Compound	Symmetry	Case	Method	Remark	Result
Fr2SnI4	I4/mmm	-	r2SCAN+rVV10	doubtful: it includes the strain energy of another functional's geometry	heat of formation -1.4 eV/atom
Sr2PtH4	I4/mmm	Rh substituting for Pt, 1 in 5	PBEsol+DMFT	-	largest paramagnetic-state d-shell local moment at long times 0.969 μB; largest equal-time local magnetic moment of any d shell 1.230 μB
Cs3MnI5	I4/mcm	neutral I vacancy (next to 6 Cs), 36-atom cell	DFT (PBEsol)	-	net spin magnetization integrated over the cell 19 μB; maximum local spin moment 4.174 μB
CuGeO3	C2/m	nanosheet, 2L	DFT (LDA)	not the ground state; doubtful: the run may have ended in a false, metastable or unconverged electronic or spin state	maximum local spin moment 0.000 μB
Mg-Ta-Ru-Ir compound MgTaRuIr	F-43m	Al_Mg, 1 in every 8 substituted	DFT (r2SCAN)	-	unit-cell parameter a 6.227 angstrom; average bond length at the dopant site (8 nearest neighbors) 2.670 angstrom; ΔV_atom/V_atom -0.361 %
Mn-Ru-Sn compound Mn2RuSn	F-43m	-	PET-OMat-S (machine-learned potential)	-	heat of formation 0.0 eV/atom
Ir-Co-Zn compound IrCoZn6	Pmm2	-	hybrid DFT (HSE06)	-	density of states N(E) averaged over approximately EF ± 0.4 eV 0.324 states/eV per atom
Rb3ClBr2	P-3m1	-	DFT (PBEsol)	-	cell volume per atom 38 Å^3/atom